Simulation summary

crystal; space group; case; functional; remark; result
orthorhombic Sb₂Se₃; Pnma; -; HSE06 with spin–orbit coupling; -; undoped Seebeck coefficient at 600 K in the density-of-states scattering model -878 μV/K
TlMnAs₃S₆; P31c; -; r2SCAN meta-GGA; -; "u_rms,∥c(S, 298 K) 0.118 angstrom; rms vibrational amplitude of sulfur in a direction perpendicular to c at 298 K 0.158 angstrom"
Au₂GeBi; Pmmn; -; r2SCAN meta-GGA; -; "electric field gradient Vzz at Au -13.9 ×10²¹ V/m²; EFG asymmetry parameter η at the Au site 0.38; magnitude of the Au quadrupole coupling constant 183 MHz; frequency of the uppermost Au NQR line 93.9 MHz"
NH₄FeBP₂O₈(OH); P2₁/c; -; r2SCAN with spin–orbit coupling; -; "Fe orbital moment for magnetization along [1 0 −0.80] 0.013 Bohr magnetons; orbital moment μL of Fe for b-axis magnetisation 0.014 Bohr magnetons"
CsHgCo2Br8; R-3; -; r2SCAN+U+rVV10; -; "magnitude of the Hg quadrupole coupling constant 17.6 MHz; frequency of the uppermost Hg NQR line 8.81 MHz; EFG asymmetry parameter η at the Co site 0.38"
AlGeP; P3m1; Ge vacancy, site 1c at 2/3 1/3 0.65; DD-RSH-CAM; further charges may be stable; "(1-/0) acceptor level above the valence band 0.85 eV; (1-/0) acceptor level below the conduction band 0.47 eV; (2-/1-) double acceptor level above the valence band 1.31 eV; (2-/1-) double acceptor level below the conduction band 0.01 eV"
Ag3PbBr2F6; C2/m; -; r2SCAN meta-GGA; -; "Curie transition temperature 29 K; magnetic ordering temperature in the mean-field approximation 36 K; θCW 36 K; magnon band width 34 meV; spin-wave stiffness constant D 210 meV Å²; magnetic exchange stiffness (Aex) 0.30 pJ/m"
Ca₃GaAs₃; Pnma; -; r2SCAN with spin–orbit coupling; The undoped crystal's own electrons and holes change the coefficient by 10 μV/K or more up to 10¹⁹ per cm³ at 900 K, and the second set's often at heavier doping and lower temperature too. Those values hang on the gap, and on giving electrons and holes the same relaxation time. r2SCAN usually makes a gap too narrow. HSE06 gives these bands a gap of 0.95 eV; thermoelectric power of the undoped crystal at 300 K -226 μV/K